We ran r2SCAN ΔSCF on r2SCAN+rVV10 geometries on an O atom (bonded to 2 Si of the surface) of reacted N2O (split into N2 (with no bond to the surface) and O (on Si)) on Si₀.₅Ge₀.₅(100)-2×1 with 1 ML of Cl (one on every dimer atom) (adsorbed at a surface density of 0.82 × 10¹⁴ per cm²) (remark: not checked against measurements; one random arrangement of the alloy; other products may be lower) and found that its core-level O 1s binding-energy shift (relative to O bonded to N in gaseous N2O) is -4.64 eV, its initial-state part of the O 1s shift (relative to O bonded to N in gaseous N2O) is -1.16 eV and its final-state (screening) part of the O 1s shift (relative to O bonded to N in gaseous N2O) is -3.48 eV.
When an O atom (in O4Ru; bonded to Ru, and to N of the surface) of reacted RuO4 (split into O3Ru (on Ga and N) and O (on Ga)) on pristine GaN(101̄0) (adsorbed at a surface density of 1.01 × 10¹⁴ per cm²) is calculated with PBEsol ΔSCF on r2SCAN+rVV10 geometries (remark: not checked against measurements; other products may be lower; less sure, as electrons probably drifted into a level that the hole pulls down), the core-level O 1s binding-energy shift (relative to O bonded to Ru in gaseous RuO4) is -1.89 eV.